Computed values

B3LYP gives cesium titanium selenide (CsTiSe₂) (C2/c, no. 15) a largest local spin magnetic moment μ_spin of 0.887 μB.
r²SCAN+D4 gives C₃₆H₂₂Br₃N₁₀ (P1̄, no. 2) a largest local spin magnetic moment μ_spin of 0.109 μB.